Simulation summary

With r2SCAN, we obtain for a grain boundary on the (11$\bar{2}$3) plane in Ru a GB energy of 1.87 J m⁻², a grain boundary excess volume of 0.291 angstrom and a resistance-area product of 0.654 fΩ m². Calculations on a Σ13(320) grain boundary in Cu with PET-MAD (a learned potential) yield a GB energy of 0.83 J m⁻² and a grain boundary excess volume of 0.247 angstrom. Calculations on a Σ = 7 (123) boundary in molybdenum with r²SCAN (VASP, on a learned potential's structure, cutoff ev: 450, mesh ang: 45, semicore: True) yield a GB energy of 2.104 J m⁻².